According to AM05, monoclinic NiPtSi$_2$ (space group Pm) has a density of states within about 0.4 eV of the Fermi energy of 0.286 states/eV per atom.

At the PBEsol+D3(BJ) level, the (10-11) surface of hcp Cu (space group P63/mmc) (9.8 Å film) shows a workfunction of 4.70 eV. When Cu (Fm-3m) is measured, the work function is 4.47 eV (mean of literature values).

According to MACE-MPA-0+D3(BJ) (machine-learned potential), rhombohedral AlLa$_2$O$_6$Sc (space group R$\bar{3}$) has a volume per atom of 12.0 Å3/atom.

According to PBE, neutral Ni$_\text{Si}$ (10-fold site) in rhombohedral CoNiSi$_4$ (space group R$\bar{3}$m) (calculated in a cell of 24 atoms) has a density of states within about 0.4 eV of the Fermi energy of 0.355 states/eV per atom.

According to PBE, tetragonal BaO$_4$RhSr (space group I4mm) has a density of states within about 0.4 eV of the Fermi energy of 0.500 states/eV per atom.

At the r²SCAN level, the (110) surface of rock-salt LaSe (space group Fm-3m) (8.5 Å film) shows a workfunction of 2.35 eV.

According to WC, neutral V$_\text{N}$ (next to 4 Al) in trigonal Al$_2$GaN$_3$ (space group P3m1) (calculated in a cell of 24 atoms) (remark: doubtful: the moment doesn't fit the electron count, so bands are partly filled on this k-mesh) has a net spin magnetization integrated over the cell of 0.622 Bohr magnetons and a largest atomic spin magnetic moment of 0.100 Bohr magnetons.

According to MACE-MPA-0 (machine-learned potential), monoclinic LuO$_6$ScY$_2$ (space group Cm) has a volume per atom of 14.4 Å3/atom.

At the PBEsol level, triclinic ordered Sn$_{0.25}$Si$_{0.5}$Ge$_{0.25}$O$_2$ (space group P1) shows a low-frequency dielectric constant of 5.3.

At the PET-OMAD-S (machine-learned potential) level, the (010) surface of ZrTiNbN3 (space group Imm2) (8.9 Å film) shows a surface energy σ of 1.24 J/m².

According to PET-OMAD-S (machine-learned potential), monoclinic ordered Mg$_{0.75}$Zn$_{0.25}$Se$_{0.75}$S$_{0.25}$ (space group Cm) has a volume per atom of 24.3 Å3/atom.

According to LDA, monoclinic ordered Cd$_{0.25}$Hg$_{0.25}$Zn$_{0.5}$Se (space group Pm) has an energy of mixing ΔE$_{mix}$ (reference states: CdZnSe$_2$ and HgZnSe$_2$, both in space group R3m) of -2.021 meV atom⁻¹.

According to PBEsol, the (001) surface of monoclinic NiPdSi$_2$ (space group P2$_1$/m) (thickness t = 17.8 Å) has a workfunction of 4.57 eV.

At the RPBE level, orthorhombic AlInN$_6$Sc$_3$Y (space group Pmm2) shows a calculated energy band gap of 0.82 eV.

At the PET-OMat-S (machine-learned potential) level, monoclinic BNa$_3$S$_2$Se (space group C2/c) shows a K$_0$ of 16 GPa.

At the r²SCAN level, cubic ordered InSe$_{0.25}$S$_{0.75}$ (space group Pm$\bar{3}$m) (remark: doubtful: the cell and its end members may not have kept one structure) shows an energy of mixing ΔE$_{mix}$ (reference states: InSe and InS, both in space group Fm$\bar{3}$m) of 7.541 meV atom⁻¹.

At the r²SCAN level, rocksalt zirconium(III) nitride (space group Fm$\bar{3}$m) shows a lattice parameter a of 4.588 angstrom, a density of 7.238 g/cm3, an average nearest-neighbor distance ⟨d$_{NN}$⟩ of 2.294 angstrom and an average distance d$_{avg}$ from Zr to the 6 nearest atoms of 2.294 angstrom. In experiments on it, a = 4.56 Å (NaCl type) and the density is 7.09 g/cm³ (cubic, 298 K).

According to PET-OMat-S (machine-learned potential), trigonal AgIn$_3$Ni (space group P3m1) has a G$_{VRH}$ of 25.86 GPa, an isotropic Young's modulus in the Voigt–Reuss–Hill (VRH) scheme of 68.88 GPa, a C$_{11}$ of 95.15 GPa, a C$_{12}$ of 56.34 GPa, a C$_{13}$ of 45.40 GPa and a C$_{33}$ of 132.1 GPa.

At the PBE level, B2 CuY shows a density of states within about 0.2 eV of the Fermi energy of 0.601 states/eV per atom and a ⟨v$_F$⟩ of 5.690 10⁵ m/s.

At the r²SCAN level, the (10$\bar{1}$0) surface of rhombohedral ordered Sc$_{0.5}$Ga$_{0.5}$N (space group R$\bar{3}$m) (thickness t = 5.4 Å) shows a surface energy σ of 1.62 J/m².

According to SevenNet-0+D3(BJ) (machine-learned potential), Al$_\text{Zr}$ in trigonal ordered Hf$_{0.5}$Zr$_{0.5}$S$_2$ (space group P$\bar{3}$m1) (1/4 substitution) has an energy of substitution of 2.24 eV.

According to PBEsol, the (001) surface of monoclinic LiScTe$_4$ (space group P2$_1$/c) (thickness t = 7.0 Å) has a calculated lowest direct bandgap of 0.724 eV.

At the LDA level, C substituting for N (site 2 of 2) in Hf2TiN3 (space group C2/m) (1 in 15) (remark: doubtful: it includes the strain energy of another functional's geometry) shows an energy of substitution of 2.47 eV.

At the HSE06@PBE level, the (110) surface of antifluorite Li2Se (space group Fm-3m) (17.0 Å film) shows a calculated energy band gap of 3.94 eV.

According to rev-vdW-DF2, monoclinic ordered NbMoS$_{1.5}$SeTe$_{1.5}$ (space group Pm) has a formation energy per atom of -0.74 eV per atom.

According to PET-OMat-S (machine-learned potential), the (11-20) surface of La2SbBi (space group R-3m) (9.2 Å film) has a surface energy σ of 0.83 J/m².

At the r²SCAN level, the (100) surface of monoclinic Al$_4$Cu$_3$ (space group C2/m) (thickness t = 17.4 Å) shows a surface energy σ of 1.12 J/m².

According to r²SCAN, a sheet of SnPb3S2Se2 (remark: doubtful) has an IP of 4.32 eV.

At the PET-OMat-S (machine-learned potential) level, orthorhombic manganese monoarsenide (MnAs) (space group Pnma) shows a volume per atom of 14.1 Å3/atom.

According to optB88-vdW, the (001) surface of orthorhombic Mo$_2$Si$_6$W (space group C222) (thickness t = 19.9 Å) has a calculated energy band gap of 0.00 eV.

According to PW91, orthorhombic titanium monosilicide (TiSi) (space group Cmmm) has a density of states within about 0.2 eV of the Fermi energy of 0.593 states/eV per atom.

At the PBE+D3(BJ) level, a sheet of HfSnS3Se (space group Cm) (2 layers) (remark: doubtful) shows an IP of 6.19 eV.